Al [Fm-3m, no. 225], Mg randomly substituted for Al, concentration of 25.0 per 100 host sites, no thermal vibrations, isotropic average
functional: r²SCAN + Kubo-Greenwood on PBEsol geometries
residual (zero-temperature) resistivity: 9.3 μΩ·cm
specific residual resistivity of the defects ρ_0/c: 0.37 μΩ cm per % of sites

Ta [Im-3m, no. 229], Ge randomly substituted for Ta, concentration of 12.0 per 100 host sites, no thermal vibrations, isotropic average
functional: PBEsol + Kubo-Greenwood
residual (zero-temperature) resistivity: 67.8 μΩ·cm
specific residual resistivity of the defects ρ_0/c: 5.6 μΩ cm per % of sites

amorphous Ir65Ti35 (a-Ir65Ti35), melt-quenched, static structure
functional: LDA + Kubo-Greenwood on PBEsol geometries
remark: the same calculation in r2SCAN missed its lab check on glasses; a learned potential made the glass
ρ(T → 0): 159 μΩ·cm

Mo [Im-3m, no. 229], F randomly substituted for Mo, concentration of 6.0 per 100 host sites, no thermal vibrations, isotropic average
functional: PBEsol + Kubo-Greenwood
remark: many defects may have changed form on relaxing
residual (zero-temperature) resistivity: 49.1 μΩ·cm
specific residual resistivity of the defects ρ_0/c: 8.2 μΩ cm per % of sites

amorphous Ti45N30O25 (a-Ti45N30O25), melt-quenched, static structure
functional: LDA + Kubo-Greenwood on PBEsol geometries
remark: the same calculation in r2SCAN missed its lab check on glasses; the true value may be far higher, owing to localization; a learned potential made the glass
ρ(T → 0): 320 μΩ·cm

ScSi [Cmcm, no. 63], randomly distributed Si vacancies, defect site fraction 6.2/100 overall, 12% on Si sites, FM initial guess, static ions, mean over x, y and z, σ = σ_↑ + σ_↓
functional: r²SCAN + Kubo-Greenwood on PBEsol geometries
remark: over 15% unsure, as the sampled cells differ; spin mixing could raise it; from only two cells; this functional tends to overestimate metals' moments; relaxed without spin
residual (zero-temperature) resistivity: 119 μΩ·cm
specific residual resistivity of the defects ρ_0/c: 19 μΩ cm per % of sites

amorphous Mo30Si45C25 (a-Mo30Si45C25), melt-quenched, static structure
functional: LDA + Kubo-Greenwood on PBEsol geometries
remark: the same calculation in r2SCAN missed its lab check on glasses; the true value may be far higher, owing to localization; glasses richer in Si come out far too low; some light atoms bonded to each other; a learned potential made the glass
ρ(T → 0): 288 μΩ·cm

W [Im-3m, no. 229], Br randomly substituted for W, concentration of 3.0 per 100 host sites, no thermal vibrations, isotropic average
functional: PBEsol + Kubo-Greenwood
remark: spin-orbit coupling, which is left out, would probably raise it
residual (zero-temperature) resistivity: 33.1 μΩ·cm
specific residual resistivity of the defects ρ_0/c: 11 μΩ cm per % of sites

Cu [Fm-3m, no. 225], Mn randomly substituted for Cu, c = 2.9/100 per lattice site, FM starting guess, static ions, averaged over current directions, 1/ρ = 1/ρ_↑ + 1/ρ_↓
functional: LDA + Kubo-Greenwood on PBEsol geometries
remark: over 15% unsure, as the sampled cells differ; spin mixing could raise it severalfold; functionals differ widely on it; from only two cells
residual (zero-temperature) resistivity: 3.0 μΩ·cm
specific residual resistivity of the defects ρ_0/c: 1.0 μΩ cm per % of sites

amorphous Mo48Si12O40 (a-Mo48Si12O40), melt-quenched, static structure
functional: LDA + Kubo-Greenwood on PBEsol geometries
remark: the same calculation in r2SCAN missed its lab check on glasses; the true value may be far higher, owing to localization; its elements have begun to separate, so it may depend on the cell's size; a learned potential made the glass
ρ(T → 0): 401 μΩ·cm

Ir [Fm-3m, no. 225], Mg randomly substituted for Ir, concentration of 2.9 per 100 host sites, no thermal vibrations, isotropic average
functional: LDA + Kubo-Greenwood on PBEsol geometries
remark: spin-orbit coupling, which is left out, would probably raise it
residual (zero-temperature) resistivity: 11.2 μΩ·cm
specific residual resistivity of the defects ρ_0/c: 3.9 μΩ cm per % of sites

amorphous Al3V (a-Al3V), rapidly quenched liquid, ferromagnetic starting configuration, no atomic motion, two spin channels as parallel conductors
functional: LDA + Kubo-Greenwood on PBEsol geometries
remark: the same calculation in PBEsol missed its lab check on glasses; spin mixing could raise it; a learned potential made the glass
ρ(T → 0): 167 μΩ·cm